DFT results

Compound & Symmetry & System & Functional & Result \\
\hline
Cr1 F5 Mn1 O1 & #1 & - & r²SCAN+rVV10 & cell volume per atom 11.2 Å^3/atom \\
NaRhP & P4/nmm & no spin & r2SCAN & cell volume per atom 17.5 Å^3/atom \\
cubic perovskite RbHgF$_{3}$ & - & - & PBE & mass density 5.78 g/cm^3; E$_{compound}$ − E$_{competing}$ phases -21 meV atom⁻¹; cohesive energy E$_{c}$ 2.84 eV per atom \\
C2 I2 O2 Os1 & #15 & - & r²SCAN+D3 & calculated band gap E$_{g}$ 2.69 eV \\